According to DFT-r2SCAN, near-interfacial V_O defect containing 2 added H atoms, a-Al2O3 on a-In3GaZn2O8 (distance from interface 2 into the amorphous Al2O3: 0.4 Å) (remark: one site in one model; shallow levels aren't counted; the passivant doesn't stay bonded at the defect; the defect moves or rebonds away from this site; includes a wider rearrangement of the stack; its depth differs with its charge) has a stable charge state q at EF = EV (amorphous In3GaZn2O8) of 4 e and a stable charge state at the CBM of amorphous In3GaZn2O8 of 2 e.
At the DFT-HSE06 level, near-interfacial V_O defect containing 2 added F atoms, a-HfO2 on a-In3GaZn2O8 (distance from interface 1 into the amorphous HfO2: 0.1 Å) (remark: one site in one model; shallow levels aren't counted) shows a stable charge state q at EF = EV (amorphous In3GaZn2O8) of 1 e and a stable charge state at the CBM of amorphous In3GaZn2O8 of 0.00 e.